Crystal & Case & Theory & Result \\
\hline
second TS in the Si-Ge bond-breaking reaction of the SiGe model cluster Si(GeH₃)(OH)₂-GeH₃ with OH⁻(aq) & 1 further explicit water, etchant at 1 mol/L, associative path; at this point: Si-Ge breaks & ωB97M-V/SMD//B3LYP-D4 & Si-Ge Wiberg bond order (bond to the leaving group) 0.40; intrinsic atomic orbital charge on the central Si 1.44 e; intrinsic atomic orbital charge on the leaving Ge -0.24 e \\
the second transition state in the aqueous cleavage of the Si-Ge bond of SiH(OH)2-GeH3 (a cluster model of SiGe) by HF2⁻ with NH4⁺ & 3 further explicit waters, etchant at 1 mol/L, its parts already together, associative path; at this point: Si-Ge breaks & ωB97M-V/SMD//B3LYP-D4 & Si-Ge Wiberg bond order (bond to the leaving group) 0.32; intrinsic atomic orbital charge on the central Si 1.61 e; intrinsic atomic orbital charge on the leaving Ge -0.31 e \\
the first transition state in the aqueous cleavage of the Si-Ge bond of Si(GeH3)3-GeH3 (a cluster model of SiGe) by water (helped by NH3) & 3 further explicit waters, etchant at 1 mol/L, associative path; at this point: Si-O forms and H transfer & ωB97M-V/SMD//B3LYP-D4 & Si-Ge Wiberg bond order (bond to the leaving group) 0.96; intrinsic atomic orbital charge on the central Si 0.20 e; intrinsic atomic orbital charge on the leaving Ge 0.24 e; Si-O Wiberg bond order (forming bond) 0.19 \\
first transition state in the aqueous cleavage of the Si-Ge bond of Si(OH)-Ge at a corner of a ten-atom cage cut from silicon and capped with H, as on a (111) face, with Si elsewhere (a cluster model of SiGe) by F⁻ & 3 further explicit waters, etchant at 1 mol/L, associative path; at this point: Si-F forms & ωB97M-V/SMD//B3LYP-D4 & Si-Ge Wiberg bond order (bond to the leaving group) 0.84; intrinsic atomic orbital charge on the central Si 0.71 e; intrinsic atomic orbital charge on the leaving Ge -0.04 e; Si-F Wiberg bond order (forming bond) 0.17 \\